First-principles data

α-quartz SiO2 (P3221), Cr on Si's site, charge -2, spin 2, about C2 symmetry, nucleus: O with 1 Si at 1.55 Å and 1 Cr at 1.97 Å, 1.97 Å from the atom with the most spin, mean of 2 alike
functional: r2SCAN on HSE06 geometries
quadrupole coupling eQVzz/h of ¹⁷O: -2.21 MHz
net spin on the atom (in its Voronoi cell): 0.069 electrons

monoclinic HfO2, interstitial B atom (B_i), charge 0, spin 1/2, about C1 symmetry, nucleus: O with 1 B at 1.50 Å and 3 Hf at 2.11 to 2.35 Å, 1.5 Å from the atom with the most spin
functional: hybrid DFT (HSE06)
remark: this charge is never the stable one; the sign means little, as η is near 1
quadrupole coupling eQVzz/h of ¹⁷O: -3.58 MHz
field-gradient asymmetry η: 0.92